First-principles data

| Formula | Symmetry | System | Method | Result |
|---|---|---|---|---|
| Na₅IO₆ | #12 | - | DFT (r2SCAN) | B_0 58 GPa |
| MnBi₃O₇ | #6 | - | r2SCAN+U | B_0 94 GPa |
| MnMo₅Ta₆ | #71 | (123) surface | DFT (r2SCAN) | surface energy 2.81 J/m2 |
| SrSHI | #186 | - | hybrid DFT (HSE06) | calculated smallest direct band-gap energy E_g,dir 4.90 eV |
| SnGa₂CaN₄ | #121 | (102) surface | DFT (r2SCAN) | surface energy 1.37 J/m2 |
| Ni₃MnGe₂ | #194 | - | DFT (r2SCAN) | cell volume per atom 12.4 A^3/atom |
| AlGaSb₂ | #160 | - | HSEsol | net magnetization 0.00 Bohr magnetons per atom |
| Ag₂Pt | #164 | (01-12) surface | DFT (r2SCAN) | surface energy 1.26 J/m2 |